| Formula | System | Theory | Remark | Eb/n relative to isolated gas-phase atoms (positive = bound) [eV] |
|---|---|---|---|---|
| cluster of 4 Pt atoms on a single layer of 1T-PtSe2 | most stable cluster geometry obtained, surface reaction not included | PBEsol | the same calculation in r2SCAN+rVV10 missed its lab check; rests on an intact structure that is metastable against reacting with the surface; the program warned about an electronic state | 4.41 |